First-principles data

With HSE06, we obtain for the (10-10) surface of Y3NiCu2Al3 (space group No. 189) (18.0 Å thick film) a DOS near E_F (about ±0.2 eV) of 0.625 states/eV per atom.
Calculations on the (010) surface of Sc2InN3 (space group No. 15) (4.8 Å thick film) with HSE06 yield an ionization energy of 4.38 eV.
With PET-OMAD-S (machine-learned potential), we obtain for the Zn(Ag) defect in Ag2V3S6Te (space group No. 189) (substituted fraction x = 1/6) a substitutional energy of -0.03 eV.
With HISS, we obtain for a neutral Pd-on-Ni antisite (11-fold site) in Zr3PdNi3As4 (space group Pm) (33-atom cell) a DOS near E_F (about ±0.4 eV) of 0.163 states/eV per atom.
Calculations on Ta6RhNi (space group No. 200) with LAK yield a DOS near E_F (about ±0.4 eV) of 0.683 states/eV per atom.
Calculations on the (100) surface of Pd3Au3Cu2 (space group No. 71) (5.9 Å thick film) with r²SCAN yield a DOS near E_F (about ±0.2 eV) of 0.540 states/eV per atom.
With r²SCAN, we obtain for the Hf(Yb) defect in YbPdTl (space group No. 157) (substituted fraction x = 1/9) a c of 3.787 Å, a ⟨d⟩ from the doped site to its 11 NNs of 3.080 Å and a relative change in volume per atom of -1.512 %.
With PBEsol, we obtain for In substituting for Zn (site 1 of 2) in MgCdZn2Se4 (space group P3m1) (1 in 8) (remark: doubtful: the moment doesn't fit the electron count, so bands are partly filled on this k-mesh) a total spin moment per cell of 0.555 μ_B and a largest local spin magnetic moment μ_spin of 0.118 μ_B.
With optB88-vdW, we obtain for the V(Na)[0] defect in a sheet of Na2HfI6 (supercell size: 36 atoms) an electron work function of 6.51 eV.
Calculations on the Pd(Ni) defect (11-fold site) in Ni2Sn (space group No. 194) (substituted fraction x = 1/24) with r²SCAN yield a substitutional energy of -0.15 eV.
With HSE06, we obtain for the (11-20) surface of SrGeTeO6 (space group No. 149) (10.2 Å thick film) a computed band gap E_g of 3.66 eV.
With M11-L, we obtain for A15 V3Au a DOS near E_F (about ±0.4 eV) of 1.357 states/eV per atom.
With r²SCAN, we obtain for La6Bi2AsTe3 (space group No. 2) a unit-cell edge length a of 4.583 Å, a unit-cell parameter b of 9.235 Å and a c of 10.29 Å.
With r²SCAN, we obtain for a neutral Fe vacancy in CaFeSn3 (space group I4mm) (25-atom cell, from the pure elements) an energy of formation of -0.32 eV.
With r²SCAN+rVV10, we obtain for the Li(Al) defect (site 1 of 3) in h-TiAl2 (substituted fraction x = 1/24) a DOS near E_F (about ±0.4 eV) of 0.480 states/eV per atom.
With PBEsol, we obtain for Pd6AlSn2 (space group P-62m) a volume of 16.0 Å³/atom.
With LDA, we obtain for Na2MoCl5F (space group No. 8) a total magnetic moment per atom of 0.22 μ_B/atom.
Calculations on YRhAl4Ge2 (space group No. 166) with HSE12s yield a DOS near E_F (about ±0.4 eV) of 0.209 states/eV per atom.
With HSE06, we obtain for the (110) surface of Ca2BiAs (space group No. 123) (10.0 Å thick film) (remark: doubtful: it includes the strain energy of another functional's geometry) a surface formation energy of 0.54 J/m².
Calculations on the (100) surface of W3Si4 (space group I4/mmm) (4.8 Å film) with r²SCAN yield a DOS near E_F (about ±0.2 eV) of 0.616 states/eV per atom.
Calculations on the (001) surface of Sc2ZnN (space group No. 63) (4.4 Å thick film) with HSE06 (remark: doubtful: it includes the strain energy of another functional's geometry) yield a surface formation energy of 1.34 J/m².
Calculations on ordered Sn0.45Ge0.15Si0.4 (space group No. 5) with PET-OMat-S (machine-learned potential) yield a ΔH_f of 0.13 eV atom⁻¹.
With HISS, we obtain for the Pd(Ni) defect (12-fold site) in MgNi3 (space group No. 115) (dopant: Pd, 11.1%) a DOS near E_F (about ±0.4 eV) of 0.434 states/eV per atom.
With r²SCAN, we obtain for Al substituting for Ga (next to 1 Ga, 1 S and 2 Te) in a sheet of Ga3TeSeS (5.56% Al) (remark: doubtful) an ionization energy of 5.51 eV.